DFT results

We ran BLYP on YAg in Pm-3m and found that its average DOS within approximately ±0.2 eV of the Fermi level is 0.683 states/eV per atom, its average Fermi velocity is 5.261 10⁵ m/s, its polarization-averaged intraband plasma energy is 4.631 eV and its orientation-averaged ρλ product is 13.33 10⁻¹⁶ Ω m². When Ba2Pt3Ga in Pmm2 is calculated with HISS, the lowest Γ-point phonon frequency excluding acoustic modes (imaginary reported as negative) is 47.31 cm^-1.